DFT results

At the WC level, CoCuNiPt [Pmmm, no. 47] shows a net moment of 0.68 μB/atom.
According to PBE+D3(BJ), stannite-type Cu2GeTe4Zn (+2.4% biaxial strain in the (001) plane) has an energy relative to the unstrained cell of 5.436 meV/atom and a mean in-plane stress, positive in tension of 1.289 GPa.